DFT results

BEEF-vdW on rescaled rev-vdW-DF2 geometries predicts that substitutional Ga replacing one Ti atom at a depth of 0.2 Å beneath the TiN(100) surface (remark: the same calculation in rev-vdW-DF2 missed its lab check on pure metals) has a substitution energy (Ga taken from gaseous GaH3 minus 3/2 H2, Ti returned to solid Ti) of 2.35 eV and a segregation energy (from the like site 4.2 Å deep, negative if this site is favored) of -0.60 eV.